Within r2SCAN+D3(BJ)-ATM, AsNbO₄ (P1̄, #2) is found to have an E_f of -2.18 eV per atom.